Computed values

Within r²SCAN, Ti3Pt2Si3 in Cmcm is found to have a shortest Si–Si bond length of 2.28 Å, a Pt–Si nearest-neighbor distance of 2.37 Å and a Ti–Si nearest-neighbor distance of 2.61 Å.

Within r2SCAN+U, Rb2Cr2O(AsO4)2 in Pnma, no. 62 is found to have an As–O nearest-neighbor distance of 1.65 Å, a Cr–O nearest-neighbor distance of 1.92 Å and a Rb–O nearest-neighbor distance of 2.68 Å.

Li2V2F7 in P-1 was studied in r2SCAN+U, where its Li–F nearest-neighbor distance equals 1.80 Å and its V–F nearest-neighbor distance equals 1.89 Å.

CsKAgI3 in P21/m, no. 11 was studied in r2SCAN+rVV10, where its Ag–I nearest-neighbor distance equals 2.84 Å, its K–I nearest-neighbor distance equals 3.42 Å and its Cs–I nearest-neighbor distance equals 3.75 Å.

Sr2Ag7Ga in P-4m2, no. 115 was studied in r²SCAN, where its shortest Ag–Ag bond length equals 2.71 Å, its Ag–Ga nearest-neighbor distance equals 2.72 Å and its Sr–Ag nearest-neighbor distance equals 3.36 Å.

Ca6PN2I3 in C2/m, no. 12 was studied in r2SCAN+rVV10, where its Ca–N nearest-neighbor distance equals 2.51 Å, its Ca–P nearest-neighbor distance equals 2.79 Å and its Ca–I nearest-neighbor distance equals 3.16 Å.

Tl3In3CrCl8 in C2/m, no. 12 was studied in r2SCAN+U+rVV10, where its Cr–Cl nearest-neighbor distance equals 2.44 Å, its In–Cl nearest-neighbor distance equals 3.11 Å and its Tl–Cl nearest-neighbor distance equals 3.13 Å.

SbSe2 in C2/m, no. 12 was studied in r2SCAN+rVV10, where its shortest Se–Se bond length equals 2.38 Å and its Sb–Se nearest-neighbor distance equals 2.58 Å.

Within r2SCAN+rVV10, C22H14Cl2O in Pc is found to have a C–H nearest-neighbor distance of 1.08 Å, a shortest C–C bond length of 1.35 Å, a C–O nearest-neighbor distance of 1.43 Å and a C–Cl nearest-neighbor distance of 1.74 Å.

Within r2SCAN+U+rVV10, CsTi2Br7 in P21/m, no. 11 is found to have a Ti–Br nearest-neighbor distance of 2.43 Å and a Cs–Br nearest-neighbor distance of 3.75 Å.

C16H16O2S in P-1, no. 2 was studied in r2SCAN+rVV10, where its H–O nearest-neighbor distance equals 1.01 Å, its C–H nearest-neighbor distance equals 1.08 Å, its C–O nearest-neighbor distance equals 1.24 Å, its shortest C–C bond length equals 1.38 Å and its C–S nearest-neighbor distance equals 1.76 Å.

RbBiBr4 in C2/c, no. 15 was studied in r2SCAN+rVV10, where its Bi–Br nearest-neighbor distance equals 2.77 Å and its Rb–Br nearest-neighbor distance equals 3.37 Å.

Cu3AsO6 in P-1 was studied in r²SCAN, where its As–O nearest-neighbor distance equals 1.81 Å and its Cu–O nearest-neighbor distance equals 1.94 Å.

TaPd6Ga in P4/mmm, no. 123 was studied in r²SCAN, where its shortest Pd–Pd bond length equals 2.74 Å, its Ta–Pd nearest-neighbor distance equals 2.74 Å and its Pd–Ga nearest-neighbor distance equals 2.77 Å.

CaCo2RhSi2 in Imma, no. 74 was studied in r²SCAN, where its Co–Si nearest-neighbor distance equals 2.25 Å, its Rh–Si nearest-neighbor distance equals 2.44 Å and its Ca–Rh nearest-neighbor distance equals 3.01 Å.

ScAlGe in Pnma, no. 62 was studied in r²SCAN, where its Al–Ge nearest-neighbor distance equals 2.59 Å and its Sc–Ge nearest-neighbor distance equals 2.80 Å.